an adatom of Sb on free-standing monolayer 2H-WS2 was studied in HSE06 (remark: such sites, shapes and spins missed their lab check), where its out-of-plane height of Sb above the monolayer's outer atomic plane in the 0 charge state equals 3.68 Å, its Bader net charge on antimony in charge state 0 equals 0.03 e, its net magnetic moment from spin at q = -1 equals 0.0 μB, its separation between the Sb atom and its closest neighbour, S, for q = -1 equals 2.34 Å, its out-of-plane height of Sb above the monolayer's outer atomic plane in the -1 charge state equals 2.36 Å and its Bader net charge on antimony in charge state -1 equals -0.03 e.